Computed values

When Sc on Si's site next to Si on C's site in 4H-SiC [P63mc] (4H polytype, charge 0, spin 1/2, on the quasi-cubic site of C and the quasi-cubic site of Si, about C3v symmetry, nucleus: C with 3 Si at 1.82 to 1.86 Å and 1 Sc at 2.07 Å, 3.22 Å from the atom with the most spin, mean of 3 alike) is calculated with DD-PBE0 on HSE06 geometries, the isotropic HFCC for ¹³C is 6.84 MHz, the b(¹³C) (where A∥ = a + 2b) is 3.27 MHz and the site spin magnetisation (Voronoi-cell integration) is 0.031 electrons.

When a Mg_{C}-Al_{C} pair in cubic diamond (C) (charge +1, spin 1, about C3v symmetry, nucleus: C with 3 C at 1.49 to 1.51 Å and 1 Mg at 1.99 Å, with the most spin, mean of 3 alike) is calculated with DD-PBE0 on HSE06 geometries, the isotropic HFCC for ¹³C is 48.8 MHz, the b(¹³C) (where A∥ = a + 2b) is 24.8 MHz and the site spin magnetisation (Voronoi-cell integration) is 0.422 electrons.